With AM05, we obtain for RhCuAl2 [Fm-3m] a formation energy of -0.63 eV/atom. With MACE-MPA-0 (machine-learned potential), we obtain for monoclinic ordered RuGe₀.₅Si₀.₅ [P2₁, monoclinic] a shear modulus (Hill average) of 98.67 GPa, a Young's modulus (Hill average) of 247.0 GPa, a Poisson's ratio (Hill average) of 0.252, a longitudinal speed of sound in a polycrystal of 5.742 km/s, a transverse speed of sound in a polycrystal of 3.308 km/s and an elastic Debye temperature of 454.4 K.